Simulation summary

Ag₂P₂TeS₅ (space group Cm) by PET-OMat-S (machine-learned potential) -> compression modulus 11 GPa